Simulation summary

We ran RPBE on rescaled r²SCAN geometries on a free-standing (001) nanofilm (thickness 1.07 nm) of Al₃Ti in I4/mmm, No. 139 (D022 structure, 5 atomic layers, both faces Al-terminated, 300 K, current along [110]) (remark: not checked against measurements) and found that its conductance per unit width in the ballistic limit (Fermi energy shifted by -0.2 eV) is 5.44 G₀/nm, its conductance per unit width in the ballistic limit (Fermi energy shifted by -0.1 eV) is 5.59 G₀/nm, its conductance per unit width in the ballistic limit (Fermi energy shifted by +0.1 eV) is 4.98 G₀/nm and its conductance per unit width in the ballistic limit (Fermi energy shifted by +0.2 eV) is 5.09 G₀/nm.
When CdTiO₃ perovskite (stress-free, space group Pna21, pseudocubic axes a ≤ b ≤ c) is calculated with LDA (remark: the same calculation in PBEsol on the r2SCAN+rVV10 structure missed its lab check), the ε∞ along a is 7.27, the high-frequency relative permittivity ε∞ in the b direction is 7.27 and the high-frequency relative permittivity parallel to the c axis is 7.04.
We ran CCSD(T)//ωB97X-D3(BJ) on the electron-induced cleavage of a free SiF₃(NH₃) molecule into neutral SiF₃, the NH₃⁺ fragment ion and 2 outgoing electrons (remark: not checked against measurements) and found that its thermodynamic energy threshold E_thr at 0 K is 10.53 eV.
When gaseous TeOF3 (name: trifluorooxotellurium) is calculated with ωB97M-V//ωB97X-D3(BJ), the contribution of oxygen 2p atomic orbitals to the molecular orbital holding the excess electron in the relaxed anion is 58 %, the contribution of fluorine 2p atomic orbitals to the molecular orbital holding the excess electron in the relaxed anion is 19 %, the contribution of tellurium 5s atomic orbitals to the molecular orbital holding the excess electron in the relaxed anion is 11 %, the contribution of tellurium 5p atomic orbitals to the molecular orbital holding the excess electron in the relaxed anion is 9 % and the root-mean-square (RMS) radius of the orbital occupied by the extra electron in the geometry-optimized anion is 1.7 Å.
We ran optB88-vdW//PBE0-D3(BJ) on the gas-phase reaction Al(MeCp)(CH3)2 → Al(CH3)2 + MeCp (remark: not checked against measurements) and found that its molar enthalpy of reaction at 298 K is 297.6 kJ/mol.
We ran HISS on a Pt substitutional on Si in β-Si₃N₄ in P6₃/m, No. 176 (net magnetization 1 μB (q = -1), 0 μB (q = -2)) (remark: the spin is unsure; such values missed their lab check) and found that its vertical photoluminescence energy for electron capture at charge -1 is 2.07 eV, its E_abs for electron photoemission to the conduction band from q = -2 (vertical) is 3.82 eV, its classical (Franck-Condon) emission energy for radiative hole capture at charge -2 is 2.80 eV and its vertical optical ionization energy, hole to the valence band, initial charge state -1 is 4.56 eV.
We ran r2SCAN on an O atom (bonded to 1 In, 1 Ga and 2 Zn; 3.91 Å from the defect) at an O vacancy (charge +2; the missing O was bonded to 2 In and 1 Zn; nearest metals Zn at 2.0 Å, In at 2.3 Å, In at 2.6 Å, Ga at 3.2 Å and Zn at 3.3 Å) in amorphous In-Ga-Zn-O (In:Ga:Zn = 3:1:2) (remark: such values missed their lab check; a learned potential made the glass) and found that its ¹⁷O quadrupole coupling constant (C_Q) is 2.61 MHz and its electric-field-gradient (EFG) asymmetry η is 0.61.
We ran LAK + Boltzmann transport with a constant mean free path on YMgPd in P6̄2m, No. 189 (cell and coordinates from the r²SCAN meta-GGA) (remark: the same calculation in r2SCAN missed its lab check; the mean Hall coefficient's sign depends on the scattering that is assumed; so anisotropic that a polycrystal's value can lie far from the mean) and found that its initial slope dρ_H/dB of the ordinary Hall resistivity for B ∥ a at 295 K (negative if electron-like) is -0.772 ×10⁻¹⁰ m³/C, its low-field ordinary Hall coefficient RH at 295 K for B ∥ c is -1.44 ×10⁻¹⁰ m³/C and its ordinary Hall coefficient R0 in the weak-field limit at 295 K, averaged over directions (negative for electron-like carriers) is -0.995 ×10⁻¹⁰ m³/C.
We ran ωB97M-V/SMD//B3LYP-D4 on the aqueous cleavage of the Si-Cl bond of Si(SiH3)3-Cl (a cluster model of silicon after a halogen's etch) by water (helped by NH4⁺) (microsolvated by 3 additional H2O, c(etchant) = 1 mol/L, direct path without an adduct) (remark: this method missed its lab check; the change with temperature is unreliable) and found that its maximum Gibbs energy rise from the reactants or any minimum to a later transition state at 80 °C is 57.6 kJ/mol and its common logarithm of the transition-state theory (TST) rate per bond per second in 1 molar etchant at 80 °C is 4.4.
When vacancy-mediated migration of Ru in NiSi in Pnma, No. 62 (Ni-site species + V_Ni pair, cell setting b < a < c, chemical-potential range cut off by elemental precipitation or spontaneous vacancies, stability against other compounds not imposed) is calculated with PBEsol on r²SCAN geometries (remark: the same calculation in r2SCAN missed its lab check; diffusion in real samples may be far faster), the activation energy of diffusion with equilibrium vacancies, Ni-rich is 4.73 eV and the activation energy of diffusion with equilibrium vacancies, Si-rich is 3.55 eV.
We ran ωB97M-V//ωB97X-D3(BJ) on the gas-phase dissociative ionization e⁻ + IrMe2 → IrMe + CH3⁺ + 2 e⁻ (remark: not checked against measurements) and found that its thermodynamic energy threshold E_thr at 0 K is 12.34 eV.
We ran rev-vdW-DF2 on atomic chlorine overlayer on the platinum (111) surface (in-plane cell area 1.29 nm²) and found that its Φ(θ = 6.2 nm⁻²) is 6.06 eV, its average net Bader charge on each adsorbate at 6.2 nm^-2 is -0.28 e, its Φ(θ = 7.8 nm⁻²) is 6.28 eV, its average net Bader charge on each adsorbate at 7.8 nm^-2 is -0.27 e, its Φ(θ = 9.3 nm⁻²) is 6.46 eV and its average net Bader charge on each adsorbate at 9.3 nm^-2 is -0.25 e.
We ran ωB97M-V//PBE0-D3(BJ) on the gas-phase reaction NbF5 + H2O → NbF4(OH) + HF (remark: not checked against measurements) and found that its reaction enthalpy change, ΔH_rxn (298 K) is 26.2 kJ/mol, its reaction Gibbs free energy at 298 K and 1 bar is 24 kJ/mol, its reaction Gibbs free energy at 500 K and 1 bar is 22 kJ/mol and its reaction Gibbs free energy at 700 K and 1 bar is 19 kJ/mol.
We ran ωB97M-V without VV10//ωB97X-D3(BJ) on gaseous GaCp (name: (cyclopentadienyl)gallium) and found that its net dipole moment is 0.26 D.
We ran HSE06 + Boltzmann transport with a constant mean free path on Y₃Ni₇B₂ in P6₃/mmc, No. 194 (cell and coordinates from the r²SCAN meta-GGA) (remark: the same calculation in r2SCAN missed its lab check) and found that its apparent carrier density 1/(e·abs(⟨RH⟩)) at 295 K is 1.11 ×10²² cm⁻³ and its μ_Hall/ℓ (T = 295 K, MFP ℓ in nm) is 2.74 cm²/Vs.
When CH₃CHNHCH₃/Ir(111) is calculated with rev-vdW-DF2, the shortest interfacial C–Ir bond, adsorbate C to surface Ir is 2.12 Å, the shortest interfacial N–Ir bond, adsorbate N to surface Ir is 2.14 Å, the length of the C–C bond in the adsorbed state is 1.52 Å and the r_max(C–N), adsorbate-internal bonds is 1.50 Å.
When a C–In defect pair (C_Si–In_Si) in Si (charge-state-specific ground-state geometry) is calculated with HSE06, the ΔEf (q = 0) at a hydrostatic volume change ΔV/V0 = -1.5% is -116 meV, the ΔEf (q = 0) at a hydrostatic volume change ΔV/V0 = +1.5% is 109 meV, the strain-induced change in formation energy of the defect in charge state 0, most favourable orientation, (001) biaxial strain of -2% is -302 meV, the strain-induced change in formation energy of the defect in charge state 0, most favourable orientation, (001) biaxial strain of +2% is 95 meV, the formation energy at -1% strain under [110] uniaxial stress relative to the unstrained crystal, charge state 0, energetically most favourable orientation is -116 meV and the formation energy at +1% strain under [110] uniaxial stress relative to the unstrained crystal, charge state 0, energetically most favourable orientation is 13 meV.
When one Ga atom on ideal, vacancy-free freestanding monolayer graphene (adatom at its binding site) is calculated with r²SCAN+rVV10, the electrons lost by Ga according to Bader charge analysis is 0.65 e and the d_min(Ga–C) is 2.59 Å.
We ran r2SCAN on monoclinic (P21/c) Hf0.5Zr0.5O2 with Ca on 3.12% of the cation sites and compensating vacancies on 1.56% of the O sites (clamped to the polar phase's (001) plane at +3% biaxial strain, in its own lowest orientation, one quasi-random Zr16Hf15CaO63 cell) (remark: not checked against measurements) and found that its short lattice constant of the pseudocubic cell is 5.119 Å, its middle pseudocubic lattice parameter is 5.207 Å and its longest cell edge in the pseudocubic setting is 5.427 Å.
We ran r²SCAN+rVV10 on one HF molecule in amorphous SiOCN (hydrogen content 11 at.%, cell composition Si₄₀O₄₀N₁₈C₁₀H₁₄) (solute at rest in its lowest-energy site in one amorphous cell, centred 1.73 Å from the nearest atom of the solute-free host, minimum solute–host separation r(H–N) = 1.68 Å) (remark: the glass is a bond-switching model; for the intact gas, which may also react with the glass) and found that its net Bader charge on the molecule is -0.07 e, its bond length r of the molecule is 0.979 Å, its maximum displacement d_max of any glass atom is 0.43 Å and its energy cost of deforming the glass is 0.08 eV.
When Sn_Ga at the (110) APB in GaAs in F4̄3m, No. 216 (after in-plane rigid-body translation from the ideal structure, charge state +1, relative to the same site in the bulk) is calculated with r²SCAN (VASP) (remark: not checked against measurements), the relative energy of the site adjacent to 1 Ga and 3 As atoms at a distance of 0.9 Å from the middle of the fault is -0.271 eV, the segregation energy at a site with 4 arsenic neighbours, 3.0 Å from the fault centre is -0.005 eV, the segregation energy at a site with 4 arsenic neighbours, 5.0 Å from the fault centre is -0.001 eV and the segregation energy at a site with 4 arsenic neighbours, 7.0 Å from the fault centre is -0.009 eV.
We ran HSE06 on r²SCAN+rVV10 geometries on the AbbA BccB stacking configuration of a parallel InSe bilayer (out-of-plane pressure of 4 GPa, stacking labeled bottom to top, anions in uppercase) (remark: not checked against measurements) and found that its calculated Eg is 1.65 eV.
When the aqueous cleavage of the Si-Si bond of SiH(GeH3)(SiH3)-SiH3 (a cluster model of SiGe) by HF2⁻ (3 further explicit waters, etchant at 1 mol/L, associative path) is calculated with ωB97M-V/SMD//B3LYP-D4 (remark: this method missed its lab check), the maximum Gibbs energy rise from the reactants or any minimum to a later transition state at 25 °C is 121.2 kJ/mol, the common logarithm of the transition-state theory (TST) rate per bond per second in 1 molar etchant at 25 °C is -8.4 and the dilute-limit log k at 25 °C (k = second-order Eyring rate constant per bond in M⁻¹ s⁻¹) is -8.4.
We ran r2SCAN on interstitial Ru in BN in F-43m (in the lowest form on its migration path) (remark: a rival form or path lies close; not checked against measurements) and found that its relaxation volume ΔV_rel of the +1 charge state, Fermi energy at the valence band edge is 24.4 Å³ and its relaxation volume of the defect with charge +1, electron chemical potential at the CBM is 24.9 Å³.
When half-Heusler MgCuSb in F4̄3m, No. 216 (cell and coordinates from the r²SCAN meta-GGA) is calculated with HSE06, the ballistic conductance per unit area across the (001) plane is 0.111 ×10¹⁵ S/m², the ballistic conductance per unit area across the (110) plane is 0.114 ×10¹⁵ S/m² and the ballistic conductance per unit area across the (111) plane is 0.115 ×10¹⁵ S/m².
When gaseous [Ca(OiPr)2]2 is calculated with PBE0-D3(BJ), the permanent electric dipole moment is 8.73 D, the HOMO level is -5.73 eV, the calculated energy difference between the LUMO and the HOMO is 4.36 eV, the ZPE is 1022.8 kJ/mol, the standard molar entropy at 298 K is 738 J/(mol K) and the strongest IR band position (harmonic) is 1191 1/cm.
We ran optB88-vdW//rev-vdW-DF2 on the reaction step from CH₃CH₂OH* and N(CH₃)₂* to HN(CH₃)₂* and CH₃CH₂O* on the W(110) facet (remark: not checked against measurements) and found that its ΔEr (each adsorbed species calculated separately) is -0.82 eV.
We ran r2SCAN on an In atom (neighbours O at 2.10, 2.14, 2.15, 2.18 and 2.19 Å; nearest metal Ga at 3.01 Å; 2.41 Å from the defect) at an O vacancy (charge +1; the missing O was bonded to 3 In and 1 Ga; nearest metals Ga at 1.8 Å, In at 2.4 Å, In at 2.5 Å, In at 2.6 Å and Zn at 3.0 Å) in amorphous In-Ga-Zn-O (In:Ga:Zn = 1:3:2) (remark: a learned potential made the glass; this form is never the stable one in HSE06) and found that its s contribution to the local spin moment in the PAW sphere is 0.009 electrons, its p component of the local spin magnetization in the PAW sphere is 0.006 electrons and its local d spin magnetization in the PAW sphere is 0.003 electrons.
When the rutile modification of TiO₂ ((100) film clamped to the lattice of RhO2, space group Pnn2, the ideal rutile cell's axes) is calculated with r²SCAN+rVV10 (remark: this method missed its lab check; the cell is polar, so this may be a frozen ferroelectric's response; r2SCAN+rVV10 missed a lab check of how strain shifts anatase's soft mode; undoped rutile TiO2 comes out much too soft), the soft-mode frequency along the a axis is 148 1/cm, the soft phonon frequency for polarization along b is 157 1/cm, the c-axis soft-mode frequency is 190 1/cm, the relative contribution of the soft mode to the lattice dielectric constant along a is 0.96, the soft-mode fraction of the ionic dielectric constant along b is 0.95 and the fractional soft-mode contribution to ε_ion along c is 0.99.
When Ni3Sn4 in C2/m (r2SCAN structure, axes b < c < a) is calculated with LAK, the constant-mean-free-path ρλ (harmonic mean over the three principal axes) is 14.5 ×10⁻¹⁶ Ω m².
When a single silicon atom adsorbed on the Hf/Si-terminated (110) face of HfSi in the FeB structure (ideal truncation of the bulk crystal) is calculated with r²SCAN + transition-state theory with r²SCAN vibrations (remark: this method missed its lab check on pure metals' adatoms; another, rearranged cut of this plane is lower; this ideal face wouldn't be stable in equilibrium), the lg D_defect (D in cm²/s, 300 °C, ⊥ [001]) is -14.9.
When a free-standing (110) nanofilm (thickness 1.03 nm) of PtAl in P2₁3, No. 198 (18-atomic-layer slab, Al-terminated on both sides, unrelaxed spacing of 0.65 Å to the subsurface Al/Pt layer, T = 300 K, transport along [11̄0]) is calculated with PBEsol + non-self-consistent spin-orbit coupling on rescaled r²SCAN geometries (remark: not checked against measurements), the conductance per unit width in the ballistic limit (Fermi energy shifted by -0.2 eV) is 5.48 G₀/nm, the conductance per unit width in the ballistic limit (Fermi energy shifted by -0.1 eV) is 5.19 G₀/nm, the conductance per unit width in the ballistic limit (Fermi energy shifted by +0.1 eV) is 4.75 G₀/nm and the conductance per unit width in the ballistic limit (Fermi energy shifted by +0.2 eV) is 4.77 G₀/nm.